{"formula": "amorphous Ga-Zn mixed oxide with a molar Ga-to-Zn ratio of 1:5", "case": "O atom (neighbours Ga at 1.85 Å (which has 4 O), Ga at 1.89 Å (4 O), Zn at 2.13 Å (2 O), Zn at 2.20 Å (5 O); 3.36 Å from the defect) at an O vacancy holding one H (charge -1; as H on metal; the missing O was bonded to 1 Ga and 3 Zn; nearest metals Zn at 1.6 Å, Zn at 2.2 Å, Zn at 2.2 Å, Ga at 2.3 Å and Zn at 3.3 Å)", "xc": "LAK ΔSCF on r²SCAN geometries", "remark": "not checked against measurements; a learned potential made the glass; it may ionize in a larger cell; metals trap two of the electrons, and in HSE06 such forms are almost never as stable as charge +1; without the cell's charged background, about 0.2 eV higher per unit of positive charge", "EB(O 1s) − ⟨EB(O 1s, defect-free film)⟩ [eV]": -0.07}
{"formula": "amorphous In-Zn oxide (In:Zn = 5:1)", "case": "O atom (of a hydroxyl; neighbours Zn at 2.01 Å (which has 4 O), In at 2.17 Å (5 O); H at 0.968 Å; 0.97 Å from the defect) at interstitial H (charge +1; as a hydroxyl; nearest metals Zn at 2.4 Å, In at 2.7 Å, In at 2.8 Å, In at 3.0 Å and In at 3.5 Å)", "xc": "LAK ΔSCF on r²SCAN geometries", "remark": "a learned potential made the glass; without the cell's charged background, about 0.2 eV higher per unit of positive charge", "EB(O 1s) − ⟨EB(O 1s, defect-free film)⟩ [eV]": 1.38}
{"formula": "amorphous In-Ga mixed oxide with a molar In-to-Ga ratio of 3:1", "case": "O atom (of a hydroxyl; neighbours In at 2.18 Å (which has 6 O), In at 2.20 Å (5 O), In at 2.33 Å (6 O); H at 0.971 Å; 0.97 Å from the defect) at interstitial H (charge +1; as a hydroxyl; nearest metals In at 2.7 Å, In at 2.7 Å, In at 2.8 Å, Ga at 3.1 Å and In at 3.5 Å)", "xc": "r²SCAN ΔSCF", "remark": "a learned potential made the glass; without the cell's charged background, about 0.2 eV higher per unit of positive charge", "EB(O 1s) − ⟨EB(O 1s, defect-free film)⟩ [eV]": 2.06}
{"formula": "amorphous HfO₂ film on amorphous Al₂O₃", "case": "O atom (bonded to 3 Hf at 2.08 to 2.27 Å; 2.4 Å from the defect's centre; 4.4 Å into the amorphous HfO2 from the interface) at an O vacancy (charge +2; 5.1 Å into the amorphous HfO2 from the interface) in a stack", "xc": "r²SCAN ΔSCF on HSE06 geometries", "remark": "atoms' shifts narrowly missed their lab check; one small model of the interface; includes a wider rearrangement of the stack", "O 1s chemical shift relative to the same atom in the absence of the defect [eV]": 0.42}
{"formula": "non-crystalline In–Ga–Zn oxide with [In]:[Ga]:[Zn] = 4:1:1", "case": "O atom (neighbours Ga at 1.89 Å (which has 4 O), Ga at 1.97 Å (4 O), Zn at 2.10 Å (4 O), In at 2.19 Å (5 O); 2.48 Å from the defect) at an O vacancy holding one H (charge -1; as H on metal; the missing O was bonded to 2 In, 1 Ga and 1 Zn; nearest metals Zn at 2.0 Å, In at 2.2 Å, In at 2.3 Å, Ga at 2.5 Å and Ga at 3.3 Å)", "xc": "r²SCAN ΔSCF", "remark": "not checked against measurements; a learned potential made the glass; it may ionize in a larger cell; metals trap two of the electrons, and in HSE06 such forms are almost never as stable as charge +1; without the cell's charged background, about 0.2 eV higher per unit of positive charge", "EB(O 1s) − ⟨EB(O 1s, defect-free film)⟩ [eV]": 1.03}
{"formula": "Al2O3 on Si(001)", "case": "O atom (bonded to 3 Al at 1.79 to 1.85 Å; 2.3 Å from the defect's centre; 2.7 Å into the amorphous Al2O3 from the interface) at an O vacancy (charge +2; 2.8 Å into the amorphous Al2O3 from the interface) in a stack", "xc": "r²SCAN ΔSCF on HSE06 geometries", "remark": "atoms' shifts narrowly missed their lab check; one small model of the interface; includes a wider rearrangement of the stack", "O 1s core-electron binding energy shift (ΔCEBE), zeroed at the interior average of the amorphous Al₂O₃ film without the defect [eV]": 1.26}
{"formula": "amorphous Ga-Zn mixed oxide with a molar Ga-to-Zn ratio of 1:1", "case": "O atom (neighbours Ga at 1.87 Å (which has 4 O), Ga at 1.90 Å (3 O), Zn at 2.05 Å (4 O); 2.06 Å from the defect) at an O vacancy (charge 0; the missing O was bonded to 2 Ga and 1 Zn; nearest metals Ga at 1.4 Å, Zn at 1.9 Å, Ga at 2.0 Å, Ga at 3.3 Å and Ga at 3.4 Å)", "xc": "r²SCAN ΔSCF", "remark": "not checked against measurements; a learned potential made the glass", "EB(O 1s) − ⟨EB(O 1s, defect-free film)⟩ [eV]": -0.46}
{"formula": "HfO₂ on Si(001) with an interfacial SiO₂ layer", "case": "O atom (bonded to 2 Si at 1.60 to 1.63 Å with an angle of 136°; 4.9 Å from the defect's centre; 1.7 Å into the amorphous SiO2 from the SiO2/HfO2 interface nearest the channel's upper face) at an O vacancy (charge 0; 0.1 Å into the amorphous HfO2 from the SiO2/HfO2 interface nearest the channel's upper face) in a stack", "xc": "PBEsol ΔSCF on HSE06 geometries", "remark": "atoms' shifts narrowly missed their lab check; one small model of the interface; includes a wider rearrangement of the stack; atoms move off their sites", "O 1s core-level shift (CLS) referenced to the mean binding energy within the a-SiO₂ on the channel's upper side in the absence of the defect [eV]": -0.10, "initial-state part of the O 1s shift relative to the mean line inside the amorphous SiO₂ on the channel's upper face without the defect [eV]": -0.18, "final-state contribution to the O 1s core-level shift, referenced to the mean line in the defect-free amorphous SiO₂ on the channel's upper face [eV]": 0.08}
{"formula": "amorphous Al2O3 between TaN(001) electrodes with 4.8 more O per nm²", "case": "added O atom (bonded to 1 Ta at 1.77 Å and 1 Al at 1.91 Å with an angle of 168°; 2.0 Å into the amorphous Al2O3 from the electrode's outer plane) at interstitial O (2.0 Å into the amorphous Al2O3 from the electrode's outer plane) in a stack", "xc": "PBEsol ΔSCF on r²SCAN geometries", "remark": "atoms' shifts narrowly missed their lab check; one small model of the interface; the stack has a lower, rebuilt form; includes a wider rearrangement of the stack; atoms move off their sites; the shift's zero is unsure by a few tenths of an eV", "shift in the oxygen 1s core-electron binding energy from its mean between 3 and 5.5 Å from the metal in defect-free amorphous Al₂O₃ [eV]": -1.55, "initial-state part of the O 1s XPS chemical shift, measured from the mean line position 3–5.5 Å away from the metal in amorphous Al₂O₃ with the defect absent [eV]": 0.00, "O 1s core-level shift due to final-state effects, taking as reference the mean line 3 to 5.5 Å from the metal in the defect-free amorphous Al₂O₃ layer [eV]": -1.55}
{"formula": "amorphous Ga-Zn mixed oxide with a molar Ga-to-Zn ratio of 2:1", "case": "O atom (neighbours Ga at 1.83 Å (which has 4 O), Ga at 1.85 Å (4 O), Zn at 1.97 Å (4 O); 3.06 Å from the defect) at an O vacancy (charge +2; the missing O was bonded to 3 Ga; nearest metals Ga at 2.7 Å, Ga at 2.7 Å, Ga at 3.3 Å, Zn at 3.3 Å and Ga at 3.3 Å)", "xc": "HSE06 ΔSCF on r²SCAN geometries", "remark": "not checked against measurements; a learned potential made the glass; without the cell's charged background, about 0.2 eV higher per unit of positive charge", "EB(O 1s) − ⟨EB(O 1s, defect-free film)⟩ [eV]": 0.46}
{"formula": "amorphous ZrO₂ film on amorphous Al₂O₃", "case": "O atom (bonded to 3 Zr at 1.99 to 2.24 Å; 2.4 Å from the defect's centre; 0.7 Å into the amorphous ZrO2 from the interface) at an O vacancy (charge -1; spin moment 1 μB; 1.9 Å into the amorphous ZrO2 from the interface) in a stack", "xc": "r²SCAN ΔSCF on HSE06 geometries", "remark": "atoms' shifts narrowly missed their lab check; one small model of the interface; the mean of any spin-split line", "O 1s chemical shift relative to the same atom in the absence of the defect [eV]": -0.10}
{"formula": "amorphous phase of InGaZnO₄ (270 K/ps quench)", "case": "hydroxyl's O at interstitial H (charge +1)", "xc": "LAK ΔSCF on r²SCAN geometries", "remark": "a learned potential made the glass; without the cell's charged background, about 0.2 eV higher per unit of positive charge; some sites include a lasting rearrangement of the glass", "ΔEB(O 1s) relative to the O average in the defect-free film (mean of 36 sites) [eV]": 1.70, "lowest O 1s core-level shift among 36 sites, relative to the mean O 1s binding energy of the defect-free film [eV]": 0.46, "O 1s BE shift vs. the defect-free film's O mean (highest of 36 sites) [eV]": 2.60, "site-averaged oxygen 1s core-electron binding energy shift (ΔCEBE) for the 7 sites bonded to 2 indium and 1 zinc atoms, relative to the oxygen mean in the defect-free film [eV]": 1.53}
{"formula": "non-crystalline In–Ga–Zn oxide with [In]:[Ga]:[Zn] = 2:3:1", "case": "random atom, defect-free", "xc": "r²SCAN ΔSCF", "remark": "not checked against measurements; a learned potential made the glass", "O 1s XPS binding-energy shift from the element's average in the defect-free film (mean over the 3 sites with a bonding environment of 1 In, 1 Ga and 1 Zn) [eV]": 0.09, "ΔEB(Zn 2p) relative to the Zn average in the defect-free film (mean of 16 sites) [eV]": 0.11, "lowest Zn 2p core-level shift among 16 sites, relative to the mean Zn 2p binding energy of the defect-free film [eV]": -0.20, "Zn 2p BE shift vs. the defect-free film's Zn mean (highest of 16 sites) [eV]": 0.41, "1σ of the Zn 2p CLS (N = 16 sites) [eV]": 0.16, "Zn 2p ⟨ΔEb⟩ over the 12 sites with bonds to 4 O (zero at the mean Zn binding energy of the film without defects) [eV]": 0.11}
{"formula": "tetragonal zirconium(IV) silicate (ZrSiO₄)", "sg": "#141", "case": "defect pair of an Y dopant on a Zr site and an interstitial H atom, charge 0, atom: O with 1 Si at 1.61 Å, 1 Y at 2.20 Å and 1 Zr at 2.20 Å, 2.2 Å from the defect", "xc": "HSE06 ΔSCF on r²SCAN geometries", "remark": "such values missed their lab check", "O 1s XPS chemical shift relative to the defect-free host [eV]": -0.35}
{"formula": "Si(100)-2×1 surface saturated with H–Si–Si–OH dimers, all oriented the same way within a row", "case": "O atom (in C3HCoNO4; bonded to C; accepting an H bond from O; one of 3 alike) of reacted Co(CO)3(NO) (turned into C3HCoNO4 (with H from the slab, on Si)), coverage 0.85 per nm²", "xc": "r²SCAN ΔSCF on r²SCAN+rVV10 geometries", "remark": "not checked against measurements; the surface is metastable, as it has a lower form; other products may be lower", "O 1s core-level shift (CLS) from the line of O bound to C in gas-phase Co(CO)₃(NO) [eV]": -2.66, "initial-state term of ΔEB(O 1s) relative to O attached to C in Co(CO)₃(NO) gas [eV]": -0.86, "final-state contribution to the O 1s core-level shift relative to O bonded to C in gas-phase Co(CO)₃(NO) [eV]": -1.80}
{"formula": "GaN with SiO₂ films on its polar faces", "case": "O atom (bonded to 3 Si at 1.76 to 1.79 Å; 2.4 Å from the defect's centre; 1.3 Å into the amorphous SiO2 from the interface at the N face (000-1) of GaN) at an O vacancy (charge +2; 2.7 Å into the amorphous SiO2 from the interface at the N face (000-1) of GaN) in a stack", "xc": "HSE06 ΔSCF", "remark": "atoms' shifts narrowly missed their lab check; one small model of the interface", "O 1s chemical shift relative to the same atom in the absence of the defect [eV]": 2.83}